DFT results

With DFT-r2SCAN, we obtain for strontium magnesium fluoride (SrMgF₄) (#36) an elastic constant (C11) of 177 GPa, an elastic constant (C12) of 40.4 GPa, an elastic constant (C13) of 70.1 GPa, an elastic constant (C22) of 95.1 GPa, an elastic constant (C23) of 44.1 GPa and an elastic constant (C33) of 113 GPa.
Calculations on LaCa₃P₂N (#71) with DFT-r2SCAN yield an elastic constant (C11) of 140 GPa, an elastic constant (C12) of 20.2 GPa, an elastic constant (C13) of 34.8 GPa, an elastic constant (C22) of 145 GPa, an elastic constant (C23) of 36.1 GPa and an elastic constant (C33) of 130 GPa.
With r²SCAN+rVV10, we obtain for CuC₁₀N₂H₆I₄Cl₂ (#2) an elastic constant (C11) of 23.0 GPa, an elastic constant (C12) of 6.3 GPa, an elastic constant (C13) of 14.9 GPa, an elastic constant (C22) of 25.7 GPa, an elastic constant (C23) of 6.9 GPa and an elastic constant (C33) of 16.8 GPa.
With DFT-r2SCAN, we obtain for RhPdO₄ (#14) an elastic constant (C44) of 126 GPa, an elastic constant (C55) of 104 GPa, an elastic constant (C66) of 168 GPa, an elastic constant (C15) of 31.0 GPa, an elastic constant (C25) of -29.5 GPa and an elastic constant (C35) of 23.4 GPa.
Calculations on AuCo₄La₈ (#12) with DFT-r2SCAN yield an elastic constant (C46) of 0.5 GPa.
With r²SCAN+U, we obtain for Fe₁₂O₁₃ (#1) an elastic constant (C24) of 12.8 GPa, an elastic constant (C25) of 2.3 GPa, an elastic constant (C26) of -0.5 GPa, an elastic constant (C34) of -1.4 GPa, an elastic constant (C35) of 7.0 GPa and an elastic constant (C36) of 2.2 GPa.
Calculations on EuGa2Te4 (Cccm) with r²SCAN+rVV10 yield an elastic constant (C44) of 11.2 GPa, an elastic constant (C55) of 19.7 GPa and an elastic constant (C66) of 23.8 GPa.
Calculations on InCs₆As₃ (#11) with r²SCAN+rVV10 yield an elastic constant (C46) of -1.2 GPa.
With DFT-r2SCAN, we obtain for MgSr₂S₃ (#62) an elastic constant (C11) of 71.3 GPa, an elastic constant (C12) of 42.1 GPa, an elastic constant (C13) of 32.7 GPa, an elastic constant (C22) of 97.6 GPa, an elastic constant (C23) of 29.5 GPa and an elastic constant (C33) of 77.0 GPa.
With DFT-r2SCAN, we obtain for In₅Bi₃S₁₂ (#12) an elastic constant (C44) of 26.7 GPa, an elastic constant (C55) of 24.7 GPa, an elastic constant (C66) of 15.8 GPa, an elastic constant (C15) of -10.2 GPa, an elastic constant (C25) of -2.1 GPa and an elastic constant (C35) of 2.2 GPa.
Calculations on Ga₄Ni₄Eu₃ (#217) with DFT-r2SCAN yield an elastic constant (C11) of 133 GPa, an elastic constant (C12) of 61.7 GPa and an elastic constant (C44) of 39.2 GPa.
Calculations on Zr₅C₃N₂ (#166) with DFT-r2SCAN yield an elastic constant (C11) of 486 GPa, an elastic constant (C12) of 121 GPa, an elastic constant (C13) of 126 GPa, an elastic constant (C33) of 471 GPa, an elastic constant (C44) of 184 GPa and an elastic constant (C14) of 7.8 GPa.
With DFT-r2SCAN, we obtain for Nb6Zn6N (Fd-3m) an elastic constant (C11) of 318 GPa, an elastic constant (C12) of 101 GPa and an elastic constant (C44) of 110 GPa.
With DFT-r2SCAN, we obtain for Mg3TaRh4 (Pmmm) an elastic constant (C44) of 67.2 GPa, an elastic constant (C55) of 88.6 GPa and an elastic constant (C66) of 81.8 GPa.
With r²SCAN+U, we obtain for Ni₂CoV₃P₆O₂₄ (#1) an elastic constant (C45) of -5.3 GPa, an elastic constant (C46) of 0.0 GPa and an elastic constant (C56) of 4.5 GPa.
Calculations on In₂AuSr (#63) with DFT-r2SCAN yield an elastic constant (C11) of 102 GPa, an elastic constant (C12) of 41.4 GPa, an elastic constant (C13) of 51.8 GPa, an elastic constant (C22) of 79.7 GPa, an elastic constant (C23) of 20.5 GPa and an elastic constant (C33) of 82.0 GPa.
With DFT-r2SCAN, we obtain for Cu₂SrBaO₄ (#123) an elastic constant (C11) of 237 GPa, an elastic constant (C12) of 114 GPa, an elastic constant (C13) of 53.2 GPa, an elastic constant (C33) of 180 GPa, an elastic constant (C44) of 54.7 GPa and an elastic constant (C66) of 100 GPa.
Calculations on Au₃AgCa (#63) with DFT-r2SCAN (remark: elastically unstable) yield an elastic constant (C44) of -28.8 GPa, an elastic constant (C55) of 21.6 GPa and an elastic constant (C66) of 26.0 GPa.
Calculations on Ag2SiO3 (P212121) with DFT-r2SCAN yield an elastic constant (C44) of 26.3 GPa, an elastic constant (C55) of 24.1 GPa and an elastic constant (C66) of 22.3 GPa.
With DFT-r2SCAN, we obtain for ZnMg₄Ba₅ (#123) an elastic constant (C11) of 27.1 GPa, an elastic constant (C12) of 11.6 GPa, an elastic constant (C13) of 13.8 GPa, an elastic constant (C33) of 26.2 GPa, an elastic constant (C44) of 17.8 GPa and an elastic constant (C66) of 17.1 GPa.
With r²SCAN+rVV10, we obtain for C₈H₇NO₆ (#11) an elastic constant (C46) of 1.2 GPa.
Calculations on Ti₄C₂S (#63) with DFT-r2SCAN yield an elastic constant (C11) of 370 GPa, an elastic constant (C12) of 113 GPa, an elastic constant (C13) of 105 GPa, an elastic constant (C22) of 281 GPa, an elastic constant (C23) of 146 GPa and an elastic constant (C33) of 315 GPa.
With DFT-r2SCAN, we obtain for MoRh2Cu (Pmmn) an elastic constant (C44) of 82.1 GPa, an elastic constant (C55) of 71.8 GPa and an elastic constant (C66) of 74.1 GPa.
With r²SCAN+U, we obtain for IrFeBa₂O₆ (#164) an elastic constant (C11) of 244 GPa, an elastic constant (C12) of 91.4 GPa, an elastic constant (C13) of 88.7 GPa, an elastic constant (C33) of 260 GPa, an elastic constant (C44) of 60.4 GPa and an elastic constant (C14) of -6.0 GPa.
Calculations on ZnCaSrSbAs (#36) with r²SCAN+rVV10 yield an elastic constant (C11) of 102 GPa, an elastic constant (C12) of 33.9 GPa, an elastic constant (C13) of 30.7 GPa, an elastic constant (C22) of 75.0 GPa, an elastic constant (C23) of 28.6 GPa and an elastic constant (C33) of 63.4 GPa.
Calculations on CaLaCuFeO6 (Pc) with r²SCAN+U yield an elastic constant (C11) of 280 GPa, an elastic constant (C12) of 120 GPa, an elastic constant (C13) of 123 GPa, an elastic constant (C22) of 243 GPa, an elastic constant (C23) of 97.6 GPa and an elastic constant (C33) of 285 GPa.
Calculations on NH₄Li(NH₃)₄PNH₂S₃·NH₃ (#2) with r²SCAN+rVV10 yield an elastic constant (C24) of -1.1 GPa, an elastic constant (C25) of -0.1 GPa, an elastic constant (C26) of -1.8 GPa, an elastic constant (C34) of 1.6 GPa, an elastic constant (C35) of -2.5 GPa and an elastic constant (C36) of -1.3 GPa.
With DFT-r2SCAN, we obtain for CuPt₂Ni (#166) an elastic constant (C11) of 360 GPa, an elastic constant (C12) of 156 GPa, an elastic constant (C13) of 147 GPa, an elastic constant (C33) of 356 GPa, an elastic constant (C44) of 73.7 GPa and an elastic constant (C14) of 29.7 GPa.
Calculations on Zr₃HfSi₄ (#6) with DFT-r2SCAN yield an elastic constant (C46) of 0.1 GPa.
With DFT-r2SCAN, we obtain for Zn₂RuCa₂ (#71) an elastic constant (C11) of 86.2 GPa, an elastic constant (C12) of 65.8 GPa, an elastic constant (C13) of 13.5 GPa, an elastic constant (C22) of 60.9 GPa, an elastic constant (C23) of 29.4 GPa and an elastic constant (C33) of 89.2 GPa.
With DFT-r2SCAN, we obtain for LuNi4Cd (F-43m) an elastic constant (C11) of 237 GPa, an elastic constant (C12) of 113 GPa and an elastic constant (C44) of 81.5 GPa.
With r²SCAN+rVV10, we obtain for C₅H₅BF₃NO (#2) an elastic constant (C11) of 21.6 GPa, an elastic constant (C12) of 15.8 GPa, an elastic constant (C13) of 6.5 GPa, an elastic constant (C22) of 26.5 GPa, an elastic constant (C23) of 6.8 GPa and an elastic constant (C33) of 29.8 GPa.